Computed values

r²SCAN run on V_O + 2 H near the m-HfO₂(001)/a-SiO₂ interface, 2.0 Å deep in a-SiO₂, measured from interface 1 (remark: one site in one model; the same calculation in HSE06 missed its lab check) finished: trap level Et(+2/0) above EV of monoclinic HfO₂ = 3.23 eV